| compound | symmetry | system | functional | remark | result |
|---|---|---|---|---|---|
| Mo(111) slab with a single Ga-for-Mo substitution at 5.2 Å depth | - | - | rev-vdW-DF2 | this method missed its lab check on pure metals | formation energy of substitutional Ga at the Mo site relative to GaH₃(g) − 3/2 H₂(g) and Mo(s) -1.15 eV |
| P–Se pair (neutral atoms, isolated) | - | lowest electronic state found, relative to the separate atoms | scalar-relativistic ωB97M-V | not checked against measurements | potential energy of interaction with the atoms 0.5 Å apart 1032.6 eV; potential energy of interaction with the atoms 0.6 Å apart 577.9 eV; potential energy of interaction with the atoms 0.7 Å apart 335.5 eV; potential energy of interaction with the atoms 0.8 Å apart 208.0 eV; potential energy of interaction with the atoms 0.9 Å apart 135.2 eV; potential energy of interaction with the atoms 1 Å apart 89.62 eV |
| gas-phase reaction CuCl(NH3) → CuCl + NH3 | - | - | PBE0-D3(BJ) | this method missed its lab check | bond dissociation enthalpy at 298 K 173.1 kJ mol⁻¹; entropy of reaction at 298 K and 1 bar 138 J/(mol K) |
| the first intermediate in the aqueous cleavage of the Si-N bond of Si(OH)3-N(SiH3)2 (a cluster model of silicon nitride) by HF2⁻ with NH4⁺ | - | 3 further explicit waters, etchant at 1 mol/L, its parts already together, associative path; at this point: adduct | B3LYP-D4/C-PCM | - | Si-N bond distance (bond to the leaving group) 1.755 Å; internuclear separation R(Si–F) of the new bond 1.751 Å; angle between the newly formed bond and the leaving-group bond 91 ° |
| gas-phase dissociative ionization e⁻ + BMe3(NH3) → BMe3 + NH3⁺ + 2 e⁻ | - | - | B2GP-PLYP-D3(BJ)//ωB97X-D3(BJ) | not checked against measurements | thermochemical threshold at 0 K 10.55 eV |
| Ni at the Σ11 [11̄0] symmetric tilt grain boundary with (113) boundary plane in fcc Rh | - | substituting for Rh, 8.35 solute atoms per nm² | LDA + Landauer transport | the same calculation in r2SCAN missed its lab check on pure metals' clean boundaries; what a magnetic solute adds depends strongly on the functional; the functionals differ on the solute's moment; may not be converged; its magnetic state is unsure | increase in resistance-area product over the clean boundary 0.079 fΩ m²; resistance–area product (RA) 0.280 fΩ m²; mean electron reflection probability 39.7 %; ballistic Landauer conductance per unit area 1.419 ×10¹⁵ S/m² |
| NbRh₃ | P6₃/mmc | - | RPBE | not checked against measurements | squared Drude plasma frequency (ħω_p)² along a 25.0 eV²; ħ²ω_p² (Drude, E ∥ c) 28.3 eV² |
| SiMe2Cl2 adsorbed on hydroxylated monoclinic HfO2(-111), with 2.3 terminal OH and 2.3 bridging OH per nm² | - | coverage 0.76 per nm², reacted: split into SiC2H6Cl (on Hf and O) and Cl (on Hf), 1 Si-Cl bond opened | rev-vdW-DF2//r2SCAN+rVV10 | not checked against measurements; other products may be lower | adsorption energy with surface reaction, referenced to the gas-phase molecule (exothermic negative) -1.87 eV |
| SiF(NHSiH₃)₃ + NH₂OH → SiF(ONH₂)(NHSiH₃)₂ + SiH₃(NH₂) (in water) | - | undissociated molecules at 1 mol/L in pure water, no explicit solvent | ωB97M-V/C-PCM//B3LYP-D4 | checked against only a few measurements | reaction free energy at 25 °C -21.7 kJ mol⁻¹ |
| low-density a-InGaZnO₄ (ρ = 5.24 g/cm³) | - | Zn atom (bonded to 3 O and 1 H; to 4 O without the defect; 1.72 Å from the defect) at interstitial H (charge -1; as H on metal; nearest metals Zn at 1.6 Å, Zn at 1.7 Å, Ga at 3.0 Å, In at 3.1 Å and Zn at 3.1 Å) | r2SCAN | not checked against measurements; a learned potential made the glass; usually not the lowest form at this charge; includes a lasting rearrangement of the glass; without the cell's charged background, about 0.2 eV higher per unit of positive charge; with the core hole its sign may differ | initial-state chemical shift of the Zn 1s binding energy from its mean in the defect-free film 0.00 eV; Zn 1s binding energy shift in the initial-state approximation, relative to the same atom without the defect 0.08 eV |
| monoclinic zirconia | P2₁/c | In(Zr), net spin 1 μB at charge 0 and 0 μB at charge -1 | r2SCAN | the same atoms are lower as another defect; depends on the cell's size; the host also self-traps holes; such energies were too low in their lab check | vertical photoionization energy for hole emission from charge state 0 0.39 eV |
| alpha-quartz silica | - | S(O)–V(O) center, charge 0, atom: S with 2 Si at 2.09 to 2.10 Å, part of the defect | HSE06 ΔSCF on r2SCAN geometries | such values missed their lab check, which had only other elements | S 2p core-level binding energy shift relative to substitutional S on the O site in charge state 0 -0.14 eV |
| the gas-phase dissociation Ru(CO)(PF3)⁺ → Ru(PF3) + CO⁺ | - | - | ωB97M-V//ωB97X-D3(BJ) | not checked against measurements | E_diss at 0 K 8.62 eV |
| a-TiO₂ slab with 4.1 surface OH per nm² | - | tricarbonyl(trimethylenemethane)ruthenium adsorbed on a full inhibitor layer of butylphosphonic acid (bound by BuPO3H2 + OH* → PC4H10O3* + H2O; 3.4 per nm²), 1.46 nm² cell, gas at 10 Pa | transition-state theory on r2SCAN+rVV10 | not checked against measurements; one patch of a glass that a learned potential made; with estimated vibrations | log10(θ) at adsorption-desorption equilibrium for the intact molecule, 250 °C, reactions ignored -7.4 |
| nitrided SiO2 on Si(001) | - | O atom (bonded to 2 Si at 1.60 to 1.68 Å with an angle of 154°; 2.5 Å from the defect's centre; 0.3 Å into the amorphous SiO2 from the interface) at a regular Si-Si bond with added F (charge -1; 1.2 Å into the Si from the interface) in a stack | HSE06 ΔSCF | atoms' shifts narrowly missed their lab check; one small model of the interface; atoms move off their sites | ΔE_B(O 1s) referenced to the average line position inside the a-SiO₂ layer without the defect -1.58 eV |
| ScSi (scandium monosilicide) | Cmcm | 0.2 at.% excess Sc | r2SCAN + transition-state theory with r2SCAN vibrations | this method missed its lab check on diffusion in compounds; a lower path may exist | -d ln D/d(1/k_BT) at 300 °C, D being the net-transport (not tracer) diffusivity of Si along b 3.79 eV; log10 of the mass-transport (non-tracer) diffusion coefficient of Si along the b axis in cm²/s at 100 °C -52.6; log10 of the mass-transport (non-tracer) diffusion coefficient of Si along the b axis in cm²/s at 300 °C -34.7; log10 of the mass-transport (non-tracer) diffusion coefficient of Si along the b axis in cm²/s at 400 °C -29.8; pre-exponential factor of the net-transport (non-tracer) diffusion coefficient of Si along the b axis 0.04 cm²/s; ΔV* for Si diffusion ∥ b (net transport, not tracer) 0.84 atomic volumes |
| amorphous In-Ga-Zn oxide (In:Ga:Zn = 1:3:2) | - | O atom (bonded to 1 In, 1 Ga and 2 Zn at 1.88 to 2.18 Å), defect-free, quenched sample 5 | r2SCAN with semicore states | such values missed their lab check; a learned potential made the glass | oxygen-17 quadrupolar coupling C_Q 2.44 MHz |
| Hf₀.₅Zr₀.₅O₂:Zn (Pca2₁, 3.12% cation-site substitution, 1.56% of O sites vacant for charge balance) | - | (111) film at 0% biaxial strain, one quasi-random Zr16Hf15ZnO63 cell | LDA | not checked against measurements | cell parameter a 5.195 Å; unit-cell dimension along the b axis 5.000 Å; c 5.024 Å |
| the aqueous cleavage of the Zn-O bond of Zn(OH)(H2O)2-OZn(OH)(H2O)2 (a cluster model of an oxide of In, Ga, Zn or Sn, such as IGZO or ITO) by HCl | - | 3 further explicit waters, etchant at 1 mol/L, its parts already together, a path on which the metal first binds the new group | ωB97M-V/SMD//B3LYP-D4 | this method missed its lab check; the change with temperature is unreliable; the metal has fewer neighbors than in many solids, so may react far more easily than its film; the metal may hold too few waters; ωB97M-V's barriers on metals are below measured ones; forms with a further bridge, which can be much lower, were left out | Gibbs free energy barrier at 80 °C (largest rise from the reactants or any preceding minimum) 44.3 kJ mol⁻¹; log10 of the reaction rate per bond in 1/s from the Eyring equation at 80 °C with the preassociated etchant complex at 1 M 6.3 |
| the gas-phase dissociative ionization e⁻ + ZrH2Cl2 → ZrHCl2⁺ + H + 2 e⁻ | - | - | r2SCAN-D4//ωB97X-D3(BJ) | not checked against measurements | thermochemical threshold at 0 K 10.51 eV |
| oxidation of the Si–Sn bond in the SiGeSn cluster model SiH₃-SnH₃ by H₂O₂ in aqueous solution | - | 3 further explicit waters, etchant at 1 mol/L, multistep oxidation | DLPNO-CCSD(T)/CBS//B3LYP-D4 plus ωB97M-V/SMD solvation | this method missed its lab check; the change with temperature is unreliable | log10(k_Eyring/s⁻¹) per bond at 80 °C with 1 mol/L etchant -6.5 |
| solid C16H41N3Si3 (SMILES CC(C)N=C(N(C(C)C)[Si](C)(C)C)N([Si](C)(C)C)[Si](C)(C)C) | - | molecular crystal, space group P-1, 2 formula units per primitive cell | r2SCAN+rVV10//rev-vdW-DF2 | the same calculation in rev-vdW-DF2 missed its lab check on differences between like compounds | ΔE_sub (static, no vibrations) 114.6 kJ mol⁻¹; sublimation enthalpy at 298 K, estimated as the static lattice energy magnitude minus 2RT 109.6 kJ mol⁻¹ |
| gas-phase ion-pair dissociation e⁻ + SiBr₂I₂ → SiBr₂I⁺ + I⁻ + e⁻ | - | - | CCSD(T)//ωB97X-D3(BJ) | not checked against measurements | thermochemical threshold at 0 K 7.35 eV |
| β-gallium oxide | - | Coᵢ | HSE06 | a lower state may be missing; a further charge may be stable; this method missed its lab check | lowest stable charge state 0.00 e |
| aqueous equilibrium [MoO(OH)3(H2O)] + Cl⁻ + H⁺ ⇌ [MoOCl(OH)2(H2O)2] | - | - | r2SCAN-D4/SMD//B3LYP-D4 with 12 explicit outer waters | not checked against measurements, and ωB97M-V/SMD's mean absolute error on binding constants is 1.8 log units | log K_eq at 25 °C -0.6 |
| acetic acid on the clean InP(110) surface | - | coverage 0.68 per nm², intact | r2SCAN+rVV10 | - | adsorbate net charge from Bader analysis -0.04 e; vacuum energy level shift on adsorption -0.47 eV |
| gas-phase dissociative electron attachment e⁻ + AlEt2 → AlEt + C2H5⁻ | - | - | r2SCAN-D4//ωB97X-D3(BJ) | not checked against measurements | thermochemical threshold at 0 K 2.19 eV |
| the reaction Ti(cyclo[CCHCHCHCH])* → Ti* + cyclo[CCHCHCHCH]* on Si-terminated C49-TiSi2(021) (axes a < c < b) | - | - | rev-vdW-DF2 | this method missed its lab check | E_a from the adsorbed reactant 2.31 eV |
| gas-phase dissociative electron attachment e⁻ + AlMe(NH3) → Al(NH3) + CH3⁻ | - | - | B2GP-PLYP-D3(BJ)//ωB97X-D3(BJ) | not checked against measurements; a structure keeps a stray imaginary mode | thermochemical threshold at 0 K 2.94 eV |
| tetragonal (P42/nmc) HfO2 with Ce on 12.5% of the cation sites, with the dopants clustered on neighbouring sites | - | stress-free, Hf28Ce4O64 cell | r2SCAN+rVV10 | the tetragonal cell is distorted, and is tetragonal only on average; the cell is held, and may deform if free | average Z*_Born(Ce) 5.32 e; average Z*_Born(Hf) 5.32 e; average Z*_Born(O) -2.66 e |
| single Rh adatom at a close-packed step on vicinal Ta(110) | - | - | transition-state theory on r2SCAN+rVV10 with PBEsol's prefactor | this method missed its lab check on barriers; the program warned about an electronic state; the slab's magnetism may be an artefact | per-path rate constant for adatom hopping on the terrace at 25 °C 30 s⁻¹; per-path rate constant for adatom hopping on the terrace at 100 °C 4200 s⁻¹; per-path rate constant for adatom hopping on the terrace at 250 °C 1.2e+06 s⁻¹; per-path rate constant for adatom hopping on the terrace at 400 °C 2.8e+07 s⁻¹ |
| bare W(110) | - | tris(dimethylamino)silane adsorbed, 1.13 nm² cell | optB88-vdW//r2SCAN+rVV10 | not checked against measurements | molecular E_ads, negative for exothermic adsorption -1.82 eV |